ordered Si0.25Ge0.75O2 (C2, no. 5)
functional: DFT (PBE)
computed band gap: 3.90 eV